Compound & Symmetry & Case & Functional & DOS within ~0.4 eV of E$_F$ [states/eV per atom] \\
\hline
D022 TiAl3 & I4/mmm & Zr substituting for Al (site 1 of 2), 1 in 27 & r²SCAN+SOC & 0.447 \\